Pt/W(100) (single adatom); r2SCAN+rVV10 (remark: the slab's magnetism may be an artefact); shortest distance to an W atom at the most stable adsorption site 2.57 angstrom; height h at the preferred adsorption site, above the top atom of the clean surface 1.40 angstrom; net Bader charge at the lowest-energy adsorption site -1.01 e; abs(m_s) of the adatom from Hirshfeld partitioning, lowest-energy adsorption site 0.01 μ_B